AlRhCa₂ (R3m), (11-20) slab, 6.3-Å-thick slab | DFT (r2SCAN) | E_surf: 0.91 J/m^2